| crystal | system | theory | Ti–F bond distance [Å] | shortest Ti–OH bond length [Å] | length of the longest titanium–hydroxide bond [Å] |
|---|---|---|---|---|---|
| aqueous [TiF(OH)4]²⁻ | trigonal bipyramidal, doublet | B3LYP-D4/C-PCM with no outer waters | 2.034 | 1.959 | 2.040 |